First-principles data

Calculations on F on O's site next to a vacancy of Ge in alpha-quartz GeO2 in P3121 (charge 0, spin 1/2, about C1 symmetry, nucleus: F with 1 Ge at 1.71 Å, part of the defect, 2.91 Å from the atom with the most spin) with r2SCAN on HSE06 geometries (remark: in a test radical the isotropic part was over 25% off the all-electron value) yield a Fermi contact hyperfine constant for ¹⁹F of -2.06 MHz and an axial component b of the fluorine-19 hyperfine interaction (A∥ = a<sub>iso</sub> + 2b) of 3.13 MHz.